Calculated properties

1. trigonal Sn<sub>2</sub>MnLa<sub>6</sub>S<sub>14</sub> (P3), for T = 300 K: r2SCAN lattice thermal conductivity (a) 1.3 W/(m K), lattice thermal conductivity (b) 1.3 W/(m K), lattice thermal conductivity (c) 1.5 W/(m K)
2. NaPrO2 (I41/amd), at 300 K: r2SCAN lattice thermal conductivity (a) 6.4 W/(m K), lattice thermal conductivity (b) 6.4 W/(m K), lattice thermal conductivity (c) 5.8 W/(m K)
3. Ag2CoCr2S6 (C2/m), at 600 K: r2SCAN (remark: metallic, and in good metals electrons carry most of the heat; the lattice part leaves out scattering by electrons, so may be too high) lattice thermal conductivity (a) 2.9 W/(m K), lattice thermal conductivity (b) 3.0 W/(m K), lattice thermal conductivity (c) 3.0 W/(m K)
4. cubic Sn<sub>2</sub>Ir (Fm-3m), for T = 600 K: r2SCAN (remark: metallic, and in good metals electrons carry most of the heat; by r2SCAN, their part is 49 W/(m K) at 300 K; the lattice part leaves out scattering by electrons, so may be too high) lattice thermal conductivity 3.2 W/(m K), isotopically pure lattice thermal conductivity 3.2 W/(m K), lattice thermal conductivity in 100 nm grains 2.6 W/(m K), lattice thermal diffusivity 1.7 mm²/s, isochoric heat capacity 1.91 MJ/(m³ K), heat capacity weighted anharmonic linewidth percent of frequency 3.2
5. monoclinic CdCu<sub>2</sub>GeSe<sub>2</sub>S<sub>2</sub> (C2), for T = 300 K: r2SCAN lattice thermal conductivity 3.7 W/(m K), isotopically pure lattice thermal conductivity 3.7 W/(m K), lattice thermal conductivity in 100 nm grains 1.7 W/(m K), lattice thermal diffusivity 2.0 mm²/s, isochoric heat capacity 1.81 MJ/(m³ K), heat capacity weighted anharmonic linewidth percent of frequency 3.3
6. trigonal Zn<sub>2</sub>MgP<sub>2</sub> (P-3m1), for T = 300 K: r2SCAN lattice thermal conductivity (a) 3.8 W/(m K), lattice thermal conductivity (b) 3.8 W/(m K), lattice thermal conductivity (c) 2.6 W/(m K)
7. monoclinic W<sub>2</sub>AgYO<sub>8</sub> (C2/m), for T = 300 K: r2SCAN lattice thermal conductivity 1.3 W/(m K), isotopically pure lattice thermal conductivity 1.3 W/(m K), lattice thermal conductivity in 100 nm grains 1.2 W/(m K), lattice thermal diffusivity 0.52 mm²/s, isochoric heat capacity 2.48 MJ/(m³ K), heat capacity weighted anharmonic linewidth percent of frequency 3.7
8. ilmenite-type ZnGeO3 (R-3), at 600 K: r2SCAN lattice thermal conductivity (a) 5.2 W/(m K), lattice thermal conductivity (b) 5.2 W/(m K), lattice thermal conductivity (c) 3.5 W/(m K)
9. tetragonal Na<sub>2</sub>KBN<sub>2</sub> (I4/mmm), for T = 300 K: r2SCAN lattice thermal conductivity (a) 3.3 W/(m K), lattice thermal conductivity (b) 3.3 W/(m K), lattice thermal conductivity (c) 2.3 W/(m K)
10. double half-Heusler InNi<sub>2</sub>Ti<sub>2</sub>Sb, for T = 300 K: r2SCAN lattice thermal conductivity (a) 15 W/(m K), lattice thermal conductivity (b) 15 W/(m K), lattice thermal conductivity (c) 13 W/(m K)
11. monoclinic ZrSrSi<sub>2</sub>O<sub>7</sub> (C2), for T = 300 K: r2SCAN lattice thermal conductivity 3.7 W/(m K), isotopically pure lattice thermal conductivity 3.7 W/(m K), lattice thermal conductivity in 100 nm grains 2.9 W/(m K), lattice thermal diffusivity 1.7 mm²/s, isochoric heat capacity 2.19 MJ/(m³ K), heat capacity weighted anharmonic linewidth percent of frequency 2.1
12. calcite-type CrBO<sub>3</sub>, for T = 600 K: r²SCAN+U lattice thermal conductivity 21 W/(m K), isotopically pure lattice thermal conductivity 22 W/(m K), lattice thermal conductivity in 100 nm grains 15 W/(m K), lattice thermal diffusivity 5.4 mm²/s, isochoric heat capacity 3.98 MJ/(m³ K), heat capacity weighted anharmonic linewidth percent of frequency 1.4
13. monoclinic TaGaO<sub>4</sub> (C2/m), for T = 300 K: r2SCAN lattice thermal conductivity (a) 7.2 W/(m K), lattice thermal conductivity (b) 12 W/(m K), lattice thermal conductivity (c) 8.1 W/(m K)
14. monoclinic Al<sub>2</sub>ZnSiO<sub>6</sub> (C2/c), for T = 600 K: r2SCAN lattice thermal conductivity (a) 4.3 W/(m K), lattice thermal conductivity (b) 1.9 W/(m K), lattice thermal conductivity (c) 2.8 W/(m K)
15. CaFe2O4-type Gd<sub>2</sub>BaO<sub>4</sub>, for T = 600 K: r2SCAN lattice thermal conductivity (a) 1.9 W/(m K), lattice thermal conductivity (b) 3.6 W/(m K), lattice thermal conductivity (c) 1.7 W/(m K)
16. Ca2Mg2CuP3 (P63/mmc), at 300 K: r2SCAN lattice thermal conductivity (a) 6.0 W/(m K), lattice thermal conductivity (b) 6.0 W/(m K), lattice thermal conductivity (c) 3.7 W/(m K)